First-principles data

[DFT (PBEsol)] Rh-Ir-Al compound RhIrAl2 in Fm-3m, #225: average volume per atom = 13.2 Å^3/atom
[r2SCAN meta-GGA] OsSbS in P21/c, #14: E_form = -0.34 eV per atom